Simulation summary

Within r2SCAN, tetragonal Cd1 O2 Zn1 in P4/mmm, No. 123 is found to have a DOS within ~0.2 eV of E_F of 0.046 states/eV per atom.
rhombohedral Be1 Li1 P1 in R-3m, No. 166 was studied in PBEsol, where its electron effective mass m* equals 0.32 m_e.
Within PET-MAD-S 1.6 (machine-learned potential), trigonal C1 N1 Ta2 V2 in P-3m1, No. 164 is found to have a C44 of 26.01 GPa, an isotropic Poisson ratio (VRH) of 0.363, a v_L (polycrystal) of 5.229 km s⁻¹, a polycrystalline transverse sound velocity of 2.427 km s⁻¹ and a Debye temperature from elastic constants of 353.7 K.
Within HSE06, monoclinic Ag1 Au1 Pt2 in P2/m, No. 10 ((001) biaxial strain, ε = -1%) is found to have a mean atomic volume of 15.9 Å³ per atom.
rhombohedral TaSe2 (tantalum diselenide) in R-3m, No. 166 ((0001) biaxial strain, ε = +2%) was studied in HSE06+D3(BJ), where its min. optical phonon freq. at Γ (imag. as negative) equals 155.8 cm-1.
monoclinic Au2 K3 P2 Rb1 in Pm, No. 6 was studied in HSE06 (remark: doubtful), where its m_h* (harmonic average over directions) equals 1.620 m_e.
ScV2N3 in Immm was studied in rSCAN, where its mean atomic volume equals 9.4 Å³ per atom.
Within HSE06, tetragonal F6 Nb1 V1 in I4/mmm, No. 139 (uniaxial [110] strain of +1%) (remark: doubtful) is found to have a calculated bandgap energy of 2.22 eV.